Computed values

We ran r²SCAN+rVV10 on Imm2 Cu2SnTe3(101) on Fm-3m Al(111) and found that its ideal work of separation is 1.12 J/m^2, its closest atomic contact across the interface is 2.54 angstrom and its work function difference (Cu2SnTe3 minus Al) is 0.31 eV. When the Ho0.8Zr0.2O1.37N0.15/GaN insulator-semiconductor interface is calculated with r²SCAN with hybrid band edges (remark: a learned potential made the glass; 4f levels left out), the hole injection barrier is 0.197 eV. We ran r²SCAN+rVV10 on chalcopyrite CuInTe2 (110) on a chalcopyrite AgAlTe2 (110) substrate, coincidence cell 3 (remark: this method missed its lab check) and found that its hole barrier from CuInTe2 into AgAlTe2 is 0.55 eV and its electron barrier from AgAlTe2 into CuInTe2 is -0.74 eV. We ran r2SCAN on ScAs on an InAlP2 (110) substrate and found that its interfacial energy is 0.71 J/m^2. When the largely disordered CaMo/ZrO2 interface, with 2 interfacial O atoms per nm² is calculated with r²SCAN with HSE06 band edges (remark: a learned potential made the glass; doubtful), the Schottky barrier height for holes is 4.392 eV. We ran r²SCAN with hybrid band edges on the Y0.8Zr0.2O1.6/GaN insulator-semiconductor interface (remark: a learned potential made the glass; this method failed a lab check: barrier for electrons) and found that its electron injection barrier is 1.123 eV. When ZrCr2 on a ZnO (0001) substrate is calculated with r2SCAN, the interfacial energy is -2.72 J/m^2. When the tetragonal AgAlSe2 (101)/rhombohedral InGaZnO4 (11-20) interface is calculated with r²SCAN+rVV10, the ideal work of separation is 1.27 J/m^2, the closest atomic contact across the interface is 1.69 angstrom and the interface dipole barrier is 1.07 eV.